At the r2SCAN+U level, Ge2 Li36 Ni9 O31 (C2, monoclinic) (species: CO2 H2O) shows a negative of the reaction energy for CO2 uptake of 2.31 eV per molecule, a first-step CO2 uptake by mass of 15.5 %, a negative of the reaction energy for H2O uptake of 1.42 eV per molecule and a first-step H2O uptake by mass of 6.3 %.